Computed values

With r²SCAN, we obtain for Li6Si2O7 (P-421m, No. 113) a frequency of the strongest IR mode of 330 cm^-1, an infrared intensity I_IR of the strongest IR-active phonon of 1077 km/mol, a total IR intensity of 8390 km/mol and a highest polar longitudinal optical phonon frequency of 1073 cm^-1.
Calculations on AlMnYO5 (Pbam, No. 55) with r2SCAN+U and HSE06 yield a frequency of the strongest IR mode of 510 cm^-1, an infrared intensity I_IR of the strongest IR-active phonon of 1459 km/mol, a total IR intensity of 7160 km/mol and a highest polar longitudinal optical phonon frequency of 840 cm^-1.
Calculations on NbNd2KO6 (C2/m, No. 12) with r²SCAN yield a frequency of the strongest IR mode of 322 cm^-1, an infrared intensity I_IR of the strongest IR-active phonon of 977 km/mol, a total IR intensity of 8386 km/mol and a highest polar longitudinal optical phonon frequency of 843 cm^-1.
Calculations on CoNSe (C2/m, No. 12) with r2SCAN+U+rVV10 and HSE06 yield a frequency of the strongest IR mode of 197 cm^-1, an infrared intensity I_IR of the strongest IR-active phonon of 161 km/mol, a total IR intensity of 326 km/mol and a highest polar longitudinal optical phonon frequency of 264 cm^-1.
With r2SCAN+U and HSE06, we obtain for V4CaO10 (Pmm2, No. 25) a frequency of the strongest IR mode of 537 cm^-1, an infrared intensity I_IR of the strongest IR-active phonon of 5143 km/mol, a total IR intensity of 16945 km/mol and a highest polar longitudinal optical phonon frequency of 1096 cm^-1.
With r²SCAN, we obtain for inverse spinel In2MgO4 (Imma, No. 74) a frequency of the strongest IR mode of 375 cm^-1, an infrared intensity I_IR of the strongest IR-active phonon of 1124 km/mol, a total IR intensity of 4407 km/mol and a highest polar longitudinal optical phonon frequency of 656 cm^-1.
Calculations on MoAl6Cd4O16 (I-43m, No. 217) with r²SCAN yield a frequency of the strongest IR mode of 835 cm^-1, an infrared intensity I_IR of the strongest IR-active phonon of 5774 km/mol, a total IR intensity of 16535 km/mol and a highest polar longitudinal optical phonon frequency of 947 cm^-1.
With r2SCAN+U and HSE06, we obtain for NiAs2O6 (P-31m) a frequency of the strongest IR mode of 556 cm^-1, an infrared intensity I_IR of the strongest IR-active phonon of 2814 km/mol, a total IR intensity of 5996 km/mol and a highest polar longitudinal optical phonon frequency of 781 cm^-1.